First-principles data

Within PBE0@PBE, 3R-moly disulfide ((0001) plane strained biaxially by -0.75%) is found to have a calculated band gap of 1.92 eV.